Calculated properties

MACE-MPA-0 (machine-learned potential) run on Yb₆O₆Se₂S (P3̄1m, #162) (remark: doubtful: it relaxed to a cell whose proportions differ from the given one's by over 8%) finished: largest normal-mode wavenumber at the simulation cell's Brillouin-zone center = 429.2 cm-1, alloy formation enthalpy from the P3̄m1 parent compounds Yb₂O₂Se and Yb₂O₂S = 1.754 meV atom⁻¹